Computed values

AlI on the (111) surface of copper | r2SCAN+rVV10//rev-vdW-DF2 (remark: the same calculation in rev-vdW-DF2 missed its lab check on binding energies) | ΔG$_{ads}$ (harmonic approximation, 200 °C, 10 Pa): -1.50 eV | ΔG$_{ads}$ (harmonic approximation, 300 °C, 10 Pa): -1.26 eV | ΔG$_{ads}$ (harmonic approximation, 400 °C, 10 Pa): -1.02 eV
sphalerite-type GaN with La occupying 8.33% of the cation sublattice, stress-free, one quasi-random Ga44La4N48 cell | HSE06 on r2SCAN+rVV10 geometries (remark: not checked against measurements) | E$_{VBM}$ − E$_{VBM}$(wurtzite), aligned at the anions: -0.06 eV | CBO with respect to the wurtzite phase (anion-aligned, positive if higher than in wurtzite): -0.10 eV